Calculated properties

Task: estimate the LDA result for AcSr₂NaTe₂Se₂ (P2/m, no. 10).
Answer: mixing enthalpy with respect to P2/m NaSr₂AcTe₄ and P2/m NaSr₂AcSe₄ 8.262 meV per atom